Compound, Symmetry, Case, Method, Result
SnInAuZr, "Pmmm, No. 47", "neutral Zr-on-Au antisite defect, supercell of 32 atoms", PBEsol, density of states within about 0.4 eV of the Fermi level 0.472 states/eV per atom
Li6AsPS2Se6, Cm, -, PET-OMAD-S (machine-learned potential), transverse speed of sound in a polycrystal 1.644 km/s; elastic Debye temperature 196.8 K
Ga2YSb, "P4/mmm, No. 123", "As replacing Sb, 1-in-8 replacement", HSE06, substitution energy -0.10 eV
Ta6Nb, C2/m, "(100) surface, 10.3 Å film", HSE06, calculated band gap 0.00 eV